Calculated properties

1. H at an interstitial site of a-InGaSnZnO (In:Ga:Sn:Zn = 2:1:1:2), N = 145 atoms, sample 3: DFT-r2SCAN (remark: a learned potential made the glass; the activation energy is too high, to judge by measurements on In-Ga-Zn oxides) long-range diffusion barrier relative to the most stable site, q = +1 1.03 eV